Computed values

HfZrPtSe6 [Cm], sheet, 1 layer; mBEEF; electron affinity 4.83 eV
triclinic CsS2SeTi [P-1, #2], (110) surface plane, film thickness 10.3 Å; PBEsol; average nearest-neighbor distance 2.498 angstrom; distance between the top and bottom atomic planes of the slab 9.596 angstrom; shortest interatomic contact 2.124 angstrom
monoclinic CGe4Si5 [Cm, #8]; PBEsol; K0 93 GPa
tetragonal Al5NiTi [P4/mmm, #123], zinc on the nickel site, 1 out of 4; PBEsol; D(E) averaged from about 0.4 eV below to about 0.4 eV above EF 0.514 states/eV per atom